DFT results

crystal; system; method; remark; result
amorphous oxide with a metal composition of In:Ga:Zn = 1:4:1; "O atom (bonded to 1 Ga and 2 Zn; to 2 Ga and 2 Zn without the defect; 1.75 Å from the defect) at an O vacancy (charge +2; the missing O was bonded to 2 Ga and 2 Zn; nearest metals Ga at 2.0 Å, Zn at 2.4 Å, Ga at 2.8 Å, Zn at 2.9 Å and Zn at 3.3 Å)"; LAK on r2SCAN geometries; "such values missed their lab check; a learned potential made the glass"; quadrupole coupling C_Q of ¹⁷O -5.21 MHz
amorphous InGaO_x (In/Ga = 1/5); "O atom (bonded to 1 In and 2 Ga; to 3 Ga without the defect; 2.73 Å from the defect) at an O vacancy holding one H (charge +1; as H on metal; the missing O was bonded to 1 In and 2 Ga; nearest metals Ga at 1.8 Å, In at 2.3 Å, Ga at 3.0 Å, Ga at 3.6 Å and Ga at 3.7 Å)"; r2SCAN meta-GGA; "such values missed their lab check; a learned potential made the glass; includes a lasting rearrangement of the glass; the sign means little, as η is near 1"; "quadrupole coupling C_Q of ¹⁷O 5.74 MHz; field-gradient asymmetry η 0.91"
amorphous InZnO_x (In/Zn = 5/1); "O atom (bonded to 2 In and 1 Zn; 2.90 Å from the defect) at interstitial H (charge -1; as a hydroxyl; nearest metals Zn at 2.5 Å, Zn at 2.6 Å, In at 2.7 Å, In at 2.7 Å and In at 2.8 Å)"; r2SCAN meta-GGA; "such values missed their lab check; a learned potential made the glass; it may ionize in a larger cell; metals trap two of the electrons, and in HSE06 such forms are almost never as stable as charge +1"; "quadrupole coupling C_Q of ¹⁷O 4.50 MHz; field-gradient asymmetry η 0.14"
amorphous Ga-Zn oxide (Ga:Zn = 5:1); O atom (bonded to 3 Ga at 1.90 to 1.91 Å), defect-free, quenched sample 3; LAK on r2SCAN geometries; "such values missed their lab check; a learned potential made the glass"; quadrupole coupling C_Q of ¹⁷O 4.99 MHz
amorphous InGaZnO4 of low density (4.75 g/cm³); "O atom (bonded to 1 In and 2 Zn; 2.72 Å from the defect) at an O vacancy with one H 4.1 Å away (charge +1; as H on metal; the missing O was bonded to 2 Ga and 1 Zn; the metals nearest to the vacant site are Zn at 2.0 Å, Ga at 2.5 Å, Ga at 3.3 Å, In at 3.6 Å and In at 3.7 Å)"; HSE06 on r2SCAN geometries; "such values missed their lab check; a learned potential made the glass; includes a lasting rearrangement of the glass"; quadrupole coupling C_Q of ¹⁷O 5.69 MHz
amorphous InZnO_x (In/Zn = 2/1); "O atom (bonded to 3 In and 1 Zn; 3.44 Å from the defect) at interstitial H (charge -1; as a hydroxyl; nearest metals In at 2.5 Å, Zn at 2.5 Å, In at 2.6 Å, In at 2.7 Å and In at 3.0 Å)"; r2SCAN meta-GGA; "such values missed their lab check; a learned potential made the glass; it may ionize in a larger cell; metals trap two of the electrons, and in HSE06 such forms are almost never as stable as charge +1; the sign means little, as η is near 1"; "quadrupole coupling C_Q of ¹⁷O 1.30 MHz; field-gradient asymmetry η 0.99"
amorphous GaZnO_x (Ga/Zn = 1/2); "O atom (bonded to 2 Ga and 1 Zn; 2.67 Å from the defect) at interstitial H (charge -1; as a hydroxyl; nearest metals Ga at 2.4 Å, Ga at 2.6 Å, Zn at 2.6 Å, Zn at 2.8 Å and Zn at 3.0 Å)"; HSE06 on r2SCAN geometries; "such values missed their lab check; a learned potential made the glass; metals trap two of the electrons, and in HSE06 such forms are almost never as stable as charge +1; the sign means little, as η is near 1"; quadrupole coupling C_Q of ¹⁷O 5.11 MHz
amorphous InGaO_x (In/Ga = 1/2); "O atom (bonded to 1 In and 2 Ga; 3.61 Å from the defect) (the higher in coupling of 2 such) at an O vacancy with one H 2.7 Å away (charge -1; as H on metal; the missing O was bonded to 1 In and 2 Ga; the metals nearest to the vacant site are Ga at 0.8 Å, In at 2.3 Å, Ga at 2.8 Å, Ga at 3.2 Å and Ga at 3.5 Å)"; LAK on r2SCAN geometries; "such values missed their lab check; a learned potential made the glass; metals trap two of the electrons, and in HSE06 such forms are almost never as stable as charge +1"; quadrupole coupling C_Q of ¹⁷O 5.65 MHz
amorphous In-Ga oxide (In:Ga = 2:1); "O atom (bonded to 2 In and 1 Ga; 3.82 Å from the defect) at an O vacancy holding two H (charge +2; as one H on metal and a hydroxyl; the missing O was bonded to 2 In and 2 Ga; nearest metals Ga at 1.8 Å, Ga at 1.9 Å, In at 2.7 Å, In at 3.2 Å and Ga at 3.5 Å)"; LAK on r2SCAN geometries; "such values missed their lab check; a learned potential made the glass; includes a lasting rearrangement of the glass"; quadrupole coupling C_Q of ¹⁷O 3.28 MHz
amorphous oxide with a metal composition of In:Ga:Zn = 3:2:1; O atom (bonded to 2 In and 2 Ga at 1.88 to 2.49 Å), non-defective cell, melt-quench realization 3; LAK on r2SCAN geometries; "such values missed their lab check; a learned potential made the glass"; quadrupole coupling C_Q of ¹⁷O 4.75 MHz
amorphous InGaO_x (In/Ga = 1/1); "O atom (bonded to 2 In and 1 Ga; 3.65 Å from the defect) at interstitial H (charge -1; as a hydroxyl; nearest metals Ga at 2.3 Å, In at 2.6 Å, In at 2.7 Å, Ga at 2.7 Å and Ga at 2.7 Å)"; r2SCAN meta-GGA; "such values missed their lab check; a learned potential made the glass; metals trap two of the electrons, and in HSE06 such forms are almost never as stable as charge +1; includes a lasting rearrangement of the glass"; "quadrupole coupling C_Q of ¹⁷O 3.49 MHz; field-gradient asymmetry η 0.66"
amorphous GaZnO_x (Ga/Zn = 1/1); "O atom (bonded to 1 Ga and 2 Zn; 2.84 Å from the defect) at an O vacancy (charge 0; the missing O was bonded to 1 Ga and 3 Zn; nearest metals Zn at 1.6 Å, Ga at 1.6 Å, Zn at 1.8 Å, Ga at 3.0 Å and Zn at 3.0 Å)"; HSE06 on r2SCAN geometries; "such values missed their lab check; a learned potential made the glass"; quadrupole coupling C_Q of ¹⁷O 5.15 MHz
amorphous Ga2O3; "O atom (bonded to 3 Ga; 3.85 Å from the defect) at an O vacancy holding two H (charge +2; as one H on metal and a hydroxyl; the missing O was bonded to 3 Ga; nearest metals Ga at 1.9 Å, Ga at 2.3 Å, Ga at 2.5 Å, Ga at 2.7 Å and Ga at 2.9 Å)"; r2SCAN meta-GGA; "such values missed their lab check; a learned potential made the glass"; "quadrupole coupling C_Q of ¹⁷O 3.68 MHz; field-gradient asymmetry η 0.27"